Simulation summary

We ran r2SCAN on mercury zinc telluride (Hg<sub>3</sub>Zn<sub>2</sub>Te<sub>5</sub>) (C2, no. 5) and found that its lattice constant a is 14.22 Å, its lattice constant b is 6.390 Å and its lattice constant c is 10.05 Å.